When Mg$_4$HfZn$_5$ [P4/mmm, no. 123] is calculated with r²SCAN, the interband ε2 (0.5 eV) is 128, the interband ε2 (0.75 eV) is 105, the interband ε2 (1 eV) is 65, the interband ε2 (1.25 eV) is 48, the interband ε2 (1.5 eV) is 36 and the interband ε2 (2 eV) is 22.
We ran r2SCAN+U on NpPu$_2$F$_8$ [C2/m, no. 12] and found that its sizes of spin moments (with spin-orbit coupling, Np) is 3.39 μB, its sizes of spin moments (with spin-orbit coupling, Pu) is 4.71 μB and its net spin moment (with spin-orbit coupling) is 14.62 μB per formula unit.
When Rh$_7$Ge [Fm$\bar{3}$m, no. 225] is calculated with r²SCAN, the states at the Fermi level per eV per atom of its element (Rh 4d) is 0.90, the states at the Fermi level per eV per atom of its element (Ge 4s) is 0.14 and the states at the Fermi level per eV per atom of its element (Ge 4p) is 0.071.
We ran r2SCAN+U on Ba2CuMgFe2F14 [C2/c] and found that its distance to the next valence band of its spin is 0.00 eV and its distance to the valence top of the other spin is 0.83 eV.
We ran r²SCAN on CoInSn [F$\bar{4}$3m, no. 216] and found that its states at the Fermi level per eV per atom of its element (Co 3d) is 1.18, its states at the Fermi level per eV per atom of its element (In 5s) is 0.041, its states at the Fermi level per eV per atom of its element (In 5p) is 0.29, its states at the Fermi level per eV per atom of its element (Sn 5s) is 0.033 and its states at the Fermi level per eV per atom of its element (Sn 5p) is 0.33.
When Cs$_2$TlScBr$_6$ [R$\bar{3}$, no. 148] is calculated with r2SCAN+rVV10, the hole mass (in the ab plane) is 1.5 m_e and the hole mass (along c) is 1.4 m_e.
When CuAg$_3$Zn$_{12}$ [P4/mmm, no. 123] is calculated with r²SCAN, the colour CIELAB (L*) is 91, the colour CIELAB (a*) is 0.00, the colour CIELAB (b*) is 0.00 and the colour CIELAB (C*) is 0.00.
When Co$_5$AlO$_8$ [R$\bar{3}$m, no. 166] is calculated with r2SCAN+U, the elastic constant (C11) is 352 GPa, the elastic constant (C12) is 159 GPa, the elastic constant (C13) is 132 GPa, the elastic constant (C33) is 373 GPa, the elastic constant (C44) is 83.5 GPa and the elastic constant (C14) is 27.3 GPa.
When Cs$_4$Br$_3$Cl [Cmmm, no. 65] is calculated with r2SCAN+rVV10, the nearest neighbours (Cs–Cl) is 3.51 Å and the nearest neighbours (Cs–Br) is 3.58 Å.
We ran r²SCAN on ScMgCu4Al2 [P4/mmm] and found that its permittivity at 633 nm (ε1) is -6.9 and its permittivity at 633 nm (ε2) is 23.
When Mg$_7$Au$_2$Ga [P3m1, no. 156] is calculated with r²SCAN (remark: metallic, and in good metals electrons carry most of the heat), the bulk over shear modulus is 2.40, the longitudinal sound speed is 4.17 km/s, the transverse sound speed is 2.16 km/s, the mean sound speed is 2.42 km/s, the Debye temperature is 262 K and the minimum lattice thermal conductivity is 0.63 W/(m K).
When Sr$_2$PtCuP$_2$ [P$\bar{6}$m2, no. 187] is calculated with r²SCAN, the shear modulus is 45.4 GPa, the Young's modulus is 115 GPa, the Poisson ratio is 0.27, the density is 6.41 g/cm³, the hydrostatic bulk modulus is 79.7 GPa and the universal anisotropy index is 0.23.
When K2TlPaS4 [P2/m, no. 10] is calculated with r2SCAN+rVV10, the hole mass (at 7° from c) is 0.41 m_e, the hole mass (along b) is 0.89 m_e and the hole mass (at 7° from the normal to the bc plane) is 3.5 m_e.
When TiTaZn$_2$ [P4/mmm, no. 123] is calculated with r²SCAN, the mean Bader basin volume (Ti) is 12.1 Å³, the mean Bader basin volume (Ta) is 16.6 Å³ and the mean Bader basin volume (Zn) is 16.7 Å³.
When KAgHoCl$_5$ [C2/c, no. 15] is calculated with r2SCAN+rVV10, the electron density of states mass is 0.57 m_e, the effective density of conduction states at 300 K is 1.1e+19 per cm³, the distance to the next conduction band is 0.36 eV, the hole mass is 6.0 m_e, the hole density of states mass is 4.5 m_e and the effective density of valence states at 300 K is 2.4e+20 per cm³.
We ran r²SCAN on LaIr$_3$Ge$_2$ [P6/mmm, no. 191] and found that its interband ε2 (3 eV) is 10 and its interband ε2 (5 eV) is 8.4.